Computed values

We ran HSE on the (100) surface plane of orthorhombic TiPd martensite (film 6.8 angstroms in thickness) (remark: doubtful: it includes the strain energy of another functional's geometry) and found that its surface energy per unit area is 1.90 J m-2.
When the (010) surface plane of monoclinic Mo2P3As in #8 (film 6.3 angstroms in thickness) is calculated with GGA-PBEsol, the D(E) averaged from about 0.2 eV below to about 0.2 eV above EF is 0.800 states/eV per atom.
When Pd substituting for Au in Hf3Ir2Au3 in P-62m (1 in 9) is calculated with r²SCAN (remark: doubtful), the D(E) averaged from about 0.4 eV below to about 0.4 eV above EF is 0.454 states/eV per atom.
We ran r²SCAN on trigonal CsLiTeCl6 in #149 and found that its ΔEf is -1.40 eV atom⁻¹.
We ran HSE on the (110) surface of Ag5SF4 in I4/m (11.0 Å film) (remark: doubtful: it includes the strain energy of another functional's geometry) and found that its surface energy per unit area is 0.38 J m-2.
We ran GGA-PBEsol on V substituting for Ti (site 1 of 2) in La2Ti2SiO9 in C2/m (1 in 4) and found that its largest single-site spin moment (m_max) is 0.822 Bohr magnetons.
We ran r²SCAN on the (010) surface of AgZnGaS3 in Cm (5.7 Å film) and found that its E_vac − E_CBM is 3.90 eV.
We ran r²SCAN on the (110) surface plane of orthorhombic Ir5Rh in #38 (film 4.6 angstroms in thickness) and found that its workfunction is 5.29 eV.